Compound; Space group; Case; Method; Remark; Result
Dy₃CdO₂(BH₄)₂Br₄F; P3; -; HSE06; 4f levels left out; calculated Eg^dir 5.18 eV
Co₁₀GeB₃; Fm3̄m; double counting: fixed, kelvin: 600; r2SCAN+DMFT at 600 K with a fixed double counting; -; spectral weight on magnetic ions normalised to the total at the poorer edge of the DMFT energy gap, assigned 0 if there is no gap or a broad band sets it 0.00 %
Co6O7; R-3m; -; r2SCAN+U+rVV10; -; cell volume per atom 9.4 Å^3/atom
V₂Pt; Cmcm; -; r2SCAN; -; "highest magnetic moment on any atom 1.07 μ_B; saturation magnetisation μ_0M_s 0.00 T; absolute value of the spin polarization at EF 0.00 %; energy of the lowest non-ferromagnetic order relative to the ferromagnetic state -22 meV per magnetic atom"
BiCuSnO₂S; P4/nmm; -; DD-r2SCANH with spin-orbit coupling; -; DD-r²SCANH direct–fundamental gap difference Eg,dir − Eg 0.18 eV
B1 calcium oxide; -; -; G0W0 with the Bethe-Salpeter equation (from r2SCAN); -; "lowest direct excitonic transition energy from G₀W₀ and the Bethe–Salpeter equation 6.37 eV; calculated exciton binding energy included in the optical gap 0.53 eV"
Th₂Ge₂AsTe; P4/nmm; -; r2SCAN; -; "shear modulus of elasticity 42 GPa; tensile modulus 109 GPa"
TaRh3Al2; P4/mmm; (103) surface; r2SCAN; -; work function φ 4.92 eV
Ni2Zn2Ge; P-3m1; (10-10) surface, no spin; r2SCAN; -; work function φ 4.62 eV
Ti3As3Te; I-43m; -; PBEsol; -; E_form -0.79 eV per atom
Lu₃TaO₇; C222₁; -; r2SCAN; -; magnetization M 0.00 μ_B/atom
MgTi2B6; C2/m; (001) surface, slab: large; the study of adsorption in BEEF-vdW (on RPBE's structures); -; "BEEF-vdW ensemble uncertainty in the Cl adsorption energy 0.14 eV; BEEF-vdW ensemble spread in ΔE_ads(OH) 0.20 eV; σ_BEEF-vdW(ΔE_ads(Cl) − ΔE_ads(OH)) 0.12 eV"
LiAl₅O₂N₄; Pmc2₁; -; r2SCAN; -; cell volume per atom 10.3 Å^3/atom
GdBS3; Pna21; -; r2SCAN; -; cell volume per atom 19.6 Å^3/atom
Al₇Cr₃Te₁₄; P3̄; -; r2SCAN+rVV10; -; "density ρ 4.88 g/cm³; formation energy with respect to competing phases 33 meV atom⁻¹; cohesive energy of the solid 3.49 eV per atom; Fermi-level density of states 0.20 per eV per atom"
HfZrCN; R3m; -; r2SCAN; -; "density ρ 9.97 g/cm³; formation energy with respect to competing phases 8 meV atom⁻¹; cohesive energy of the solid 7.66 eV per atom; Fermi-level density of states 0.23 per eV per atom"
AlPoI; Pnma; (010) surface; r2SCAN+rVV10; -; surface energy σ 0.11 J m⁻²
LiMg15Al2Te18; P-1; -; r2SCAN; -; magnetization M 0.00 μ_B/atom
La₂CuAlO₆; R3̄; -; r2SCAN; -; magnetization M 0.00 μ_B/atom
CsPd₁₅BS₂; P1; -; r2SCAN; -; cell volume per atom 18.0 Å^3/atom
Os₅Pd₂; R3̄m; (0001) surface; r2SCAN; -; adsorption energy of intact H₂ (r²SCAN) -0.14 eV
CaMgCuH₅; Ama2; -; r2SCAN; -; cell volume per atom 10.2 Å^3/atom
Li2ThTe3; Fddd; (101) surface; r2SCAN; -; surface energy σ 0.36 J m⁻²
Si₂O₃Cl₂; I2₁3; -; HSE06; -; calculated band gap Eg 7.32 eV
barium cyanamide; I4/mcm; (100) surface; r2SCAN; -; surface energy σ 0.62 J m⁻²
LuBiSc2(BO3)4; P1; -; HSE06; -; "calculated Eg^dir 5.46 eV; bandgap calculated with spin–orbit coupling (SOC) 4.48 eV"
Ag₅CuV₂O₈; P1; (011) surface; r2SCAN; -; surface energy σ 0.51 J m⁻²
Cs6Pd3C4; R-3; -; r2SCAN; -; bulk modulus B0 28 GPa
OsIr₂; Immm; (010) surface; r2SCAN+rVV10; -; surface energy σ 3.66 J m⁻²
dicalcium silicate; Pna2₁; -; r2SCAN; -; magnetization M 0.00 μ_B/atom
CoZnGa; P4/nmm; -; r2SCAN; -; "shear modulus of elasticity 48.4 GPa; tensile modulus 130 GPa"
TiCr2B4; Immm; (112) surface; r2SCAN; -; surface energy σ 2.76 J m⁻²